DFT results

Within hybrid DFT (HSE06), interstitial N atom in the vicinity of the SiO₂/Si₃N₄ interface (d = 1.2 Å from interface 1 into a-SiO₂, bonding: 1 N (q = +3), 3 Si (q = -3)) (remark: one site in one model; one charge is only metastable; its rebonding leaves an atom further out short of a bond; not converged with the cell's size; this method missed its lab check) is found to have a defect level (+3/+2) above E_V of a-Si₃N₄ of -0.95 eV, a separation between the amorphous Si₃N₄ conduction-band edge and the +3/+2 trap level, E_C − E_t of 5.39 eV, a defect level (+3/+2) above E_V of a-SiO₂ of 1.47 eV and a separation between the amorphous SiO₂ conduction-band edge and the +3/+2 trap level, E_C − E_t of 6.01 eV. Within TASK, an N vacancy near the interface of amorphous Al2O3 on amorphous Si3N4 (4.1 Å into the amorphous Si3N4 from interface 2, at a site bonded to 2 Si) (remark: one site in one model; one charge is only metastable; the glass itself may hold the carrier; its rebonding leaves an atom further out short of a bond; the same calculation in HSE06 missed its lab check) is found to have a defect level (+2/+1) above E_V of a-Si₃N₄ of -0.45 eV.